Simulation summary

Q: What does HSE06 hybrid DFT give for Re(Ga) in ZnGaInO4 (space group P2/m) (Ga and Zn ordered in rows, charge +2, spin 1, about Cs symmetry, nucleus: O with 1 Re at 1.81 Å and 2 Zn at 2.08 Å, 1.81 Å from the atom with the most spin)?
A: The integrated p spin density inside the atomic PAW sphere is 0.061 electrons.

Q: What does r2SCAN+rVV10//rev-vdW-DF2 give for the reaction Co(tmeda)Cl2* + Si* → Co(tmeda)Cl* + SiCl* on Co/Si-terminated CoSi2(110) (tmeda: tetramethylethylenediamine) (remark: this method puts whole depositions too far uphill)?
A: The reaction energy with each species adsorbed separately is -1.18 eV.

Task: estimate the r2SCAN meta-GGA result for AlTi2N (space group P6_3/mmc) (MAX phase, [0001] uniaxial tension, transverse stresses relaxed).
Answer: transverse strain along [2-1-10] at 15% tensile strain -1.9 %, transverse strain along [2-1-10] at 17.5% tensile strain -2.0 %, transverse strain along [2-1-10] at 20% tensile strain -2.1 %, transverse strain along [2-1-10] at 22.5% tensile strain -2.1 % and transverse strain along [2-1-10] at 25% tensile strain -2.2 %

Q: What does r2SCAN meta-GGA give for an unsupported (110) film with a thickness of 3.11 nm, made of Al2Cu (space group I4/mcm) (ordered hydrogen adsorption at 4.9 atoms/nm² on the upper face of a slab of 29 atomic planes, each side ending in Al initially 1.35 Å from the Al plane beneath)?
A: The vertical distance of hydrogen above the slab's uppermost atom is 1.04 Å and the closest contact distance from adsorbed hydrogen to any aluminum atom is 1.78 Å.